DFT results

Crystal  System  Theory  Remark  Nuclear quadrupole coupling constant C_Q of ⁶⁷Zn [MHz]
amorphous InGaZnO4 quenched at 270 K/ps  Zn atom (bonded to 4 O; to 5 O without the defect; 2.23 Å from the defect) at an O vacancy (charge 0; the missing O was bonded to 2 In, 1 Ga and 1 Zn; nearest metals Ga at 1.5 Å, Zn at 2.2 Å, In at 2.3 Å, In at 2.8 Å and Ga at 3.3 Å)  LAK on r²SCAN geometries  such values missed their lab check; a learned potential made the glass  28.7